Simulation summary

CoNi3Si8 [Pmmm] / r2SCAN / near-Fermi-level density of states (DOS, window half-width ≈ 0.4 eV): 0.162 states/eV per atom